Task: estimate the r2SCAN result for Sc4HfN5 (I4/mmm).
Answer: atomic volume 11 Å3/atom

Q: What does r2SCAN+U give for orthorhombic ClCuH6NO6Se2 (Pnma)?
A: The atomic volume is 12 Å3/atom.

Task: estimate the r2SCAN+rVV10 result for Ag6CrCl12 (R-3).
Answer: atomic volume 22 Å3/atom

Task: estimate the r2SCAN+rVV10 result for monoclinic GeSiTe3 (P21/c).
Answer: atomic volume 31 Å3/atom